Within optB88-vdW//r2SCAN+rVV10, the reaction Mo(NtBu)2(NMe2)2 → Mo(NtBu)(NMe2)2* + NtBu* (Mo(NtBu)2(NMe2)2 = bis(tert-butylimido)bis(dimethylamido)molybdenum) at a full inhibitor layer of (dimethylamino)trimethylsilane (bound by SiMe3(NMe2) → SiC5H14N* + ½ H2; 2.0 per nm²) on clean Mo(110) surface (lateral cell area: 1.54 nm²) (remark: not checked against measurements; from a constrained structure, not a true saddle; its electronic state is in doubt; the inhibitors move aside, over an unknown barrier) is found to have an apparent barrier (transition state vs. separated reactants) of 3.15 eV, an activation barrier relative to the adsorbed state of 4.39 eV and a transition-state destabilization by the inhibitor (positive if raised), inhibited minus uninhibited surface at their respective best sites of 7.37 eV. Within ωB97M-V//r2SCAN+rVV10, the reaction O-H* + HfCl4 → O-HfCl3* + HCl at a full inhibitor layer of methanesulfonic acid (bound by MeSO3H + OH* → CH3SO3* + H2O; 3.4 per nm²), less one molecule per cell, on a-SiO2 (4.1 OH/nm²) (lateral cell area: 1.45 nm²) (remark: not checked against measurements; one patch of a glass that a learned potential made; the slab has a lower form) is found to have an apparent barrier (transition state vs. separated reactants) of -0.45 eV, an activation barrier relative to the adsorbed state of 0.96 eV, a transition-state destabilization by the inhibitor (positive if raised), inhibited minus uninhibited surface at their respective best sites of 0.26 eV, a reaction energy with the products still adsorbed, referenced to the separated reactants of -0.66 eV and a reaction energy between isolated reactants and isolated products of -0.62 eV. Within HSE06-D3(BJ)//r2SCAN+rVV10, the reaction O-[C4H12NSi]* + MoO2Br2 → O-MoOBr2(O[C4H12NSi])* at a full inhibitor layer of bis(dimethylamino)dimethylsilane (bound by SiMe2(NMe2)2 + H* → SiC4H12N* + C2H7N; 1.8 per nm²), less one molecule per cell, on a-Al2O3 (7.2 OH/nm²) (lateral cell area: 1.11 nm²) (remark: not checked against measurements; an unconfirmed saddle; one patch of a glass that a learned potential made; other bonds change too; the slab has a lower form) is found to have an apparent barrier (transition state vs. separated reactants) of -0.13 eV and an activation barrier relative to the adsorbed state of 1.61 eV. Within r2SCAN+rVV10, the reaction [C6H6N]* + HfCp(NMe2)3 → NMe2* + [C6H6N]Hf(C5H5)(NMe2)2 (HfCp(NMe2)3 = (cyclopentadienyl)tris(dimethylamido)hafnium) at a full inhibitor layer of aniline (bound by aniline → C6H6N* + ½ H2; 5.4 per nm²), less one molecule per cell, on clean Cu(111) surface (lateral cell area: 1.48 nm²) (remark: not checked against measurements; a higher saddle may lie on the way; a surface atom is drawn up, over an unknown barrier; an inhibitor lifts off the surface, over an unknown barrier; from a constrained structure, not a true saddle; the true top may be higher) is found to have an apparent barrier (transition state vs. separated reactants) of 2.29 eV and an activation barrier relative to the adsorbed state of 2.90 eV. The reaction [C6H4N3]* + Mo(CO)6 → [C6H4N3]Mo(CO)5* + CO at a full inhibitor layer of benzotriazole (bound by benzotriazole + NH2* → C6H4N3* + NH3; 3.4 per nm²) on amorphous Si3N4, surface groups: 4.3 NH2/nm² + 4.3 NH/nm² (lateral cell area: 1.16 nm²) was studied in HSE06-D3(BJ)//r2SCAN+rVV10 (remark: not checked against measurements; its edge-sharing tetrahedra may be unusually reactive; one patch of a glass that a learned potential made; other bonds change too; the slab has a lower form), where its apparent barrier (transition state vs. separated reactants) equals 1.11 eV, its activation barrier relative to the adsorbed state equals 1.80 eV, its reaction energy with the products still adsorbed, referenced to the separated reactants equals 0.60 eV and its reaction energy between isolated reactants and isolated products equals 0.61 eV. Within r2SCAN+rVV10, the reaction O-[C5H13O2Si]* + Hf(NMe2)4 → O-Hf(NMe2)3* + [C5H13O2Si]NMe2* (Hf(NMe2)4 = tetrakis(dimethylamido)hafnium) at a full inhibitor layer of trimethoxy(propyl)silane (bound by Si(nPr)(OMe)3 + H* → SiC5H13O2* + CH4O; 2.5 per nm²), less one molecule per cell, on a-HfO2 (6.7 OH/nm²) (lateral cell area: 1.19 nm²) (remark: not checked against measurements; from a constrained structure, not a true saddle; one patch of a glass that a learned potential made; the true top may be higher) is found to have an apparent barrier (transition state vs. separated reactants) of 0.48 eV and an activation barrier relative to the adsorbed state of 1.41 eV. The reaction MoOCl4 → MoOCl3* + Cl* at a full inhibitor layer of butanal (bound by butanal → C4H7O* + ½ H2; 4.0 per nm²), less one molecule per cell, on bare W(110) (1.48 nm² cell) was studied in optB88-vdW//r2SCAN+rVV10 (remark: not checked against measurements; from a constrained structure, not a true saddle; the inhibitors move aside, over an unknown barrier), where its apparent barrier (transition state vs. separated reactants) equals -3.10 eV and its activation barrier relative to the adsorbed state equals 0.45 eV. The reaction O-H* + Hf(NMe2)4 → O-Hf(NMe2)3* + HNMe2 (Hf(NMe2)4 = tetrakis(dimethylamido)hafnium) at a full inhibitor layer of 3-hexyne (bound by hexyne + H* → C6H11*; 2.8 per nm²) on Cu2O(100) with a bridging OH density of 5.6 nm⁻², as a model of the native oxide on Cu (lateral cell area: 1.43 nm²) was studied in HSE06-D3(BJ)//r2SCAN+rVV10 (remark: not checked against measurements), where its apparent barrier (transition state vs. separated reactants) equals 1.52 eV, its activation barrier relative to the adsorbed state equals 2.12 eV, its reaction energy with the products still adsorbed, referenced to the separated reactants equals 1.42 eV and its reaction energy between isolated reactants and isolated products equals 0.58 eV. The reaction Ru(EtCp)(dmpd) → Ru(dmpd)* + EtCp* (Ru(EtCp)(dmpd) = (2,4-dimethylpentadienyl)(ethylcyclopentadienyl)ruthenium) at a full inhibitor layer of butanethiol (bound by BuSH → C4H9S* + ½ H2; 5.6 per nm²), less one molecule per cell, on bare TiN(100) (1.78 nm² cell) was studied in r2SCAN+rVV10 (remark: not checked against measurements; from a constrained structure, not a true saddle; the reference layer relaxed to a lower form), where its apparent barrier (transition state vs. separated reactants) equals 6.01 eV and its transition-state destabilization by the inhibitor (positive if raised), inhibited minus uninhibited surface at their respective best sites equals 5.75 eV. Within r2SCAN+rVV10, the reaction Si-O + HF → Si-F + H-O of one molecule with one Si-O bond in organosilicate glass (SiCOH) with CH3/Si = 1/3 (Si30C10O55H30 model) (for one representative 1.62 Å Si–O bond, attacked Si coordinated by 4 O, leaving O by 2 Si, Si–O–Si angle 132°) (remark: barely checked against measurements; the glass is a bond-switching model; probably about 0.2 eV too low, to judge by coupled cluster on molecules; the highest of 2 saddles) is found to have a reaction barrier measured from the free molecule and the empty glass of 0.99 eV and a ΔE‡ relative to the molecule's lowest minimum beside the bond of 1.46 eV. Within optB88-vdW//r2SCAN+rVV10, the reaction Hf(NMe2)4 → C8H23HfN4* + H* (by C-H scission; Hf(NMe2)4 = tetrakis(dimethylamido)hafnium) at a full inhibitor layer of trimethylamine (bound by NMe3 → C3H8N* + ½ H2; 3.2 per nm²), less one molecule per cell, on clean Ru(0001) surface (lateral cell area: 1.57 nm²) (remark: not checked against measurements) is found to have an apparent barrier (transition state vs. separated reactants) of -0.29 eV, an activation barrier relative to the adsorbed state of 0.89 eV, a transition-state destabilization by the inhibitor (positive if raised), inhibited minus uninhibited surface at their respective best sites of 2.44 eV and a reaction energy with the products still adsorbed, referenced to the separated reactants of -0.88 eV.